Calculated properties

[r2SCAN+rVV10] O-vacancy defect near the SiO₂/Si(001) interface, structure 3, 0.1 Å into the amorphous SiO2 from interface 1, total charge 0, reaction: Si-Si + H2O → Si-OH + H-Si (remark: one path at one site in one model; not checked against measurements): IS energy referenced to the separated reactants, neutral site and gas-phase H₂O = -0.08 eV, transition-state energy relative to the isolated neutral site and gas-phase H₂O = 1.66 eV, EFS relative to neutral site + H₂O(g) = -0.72 eV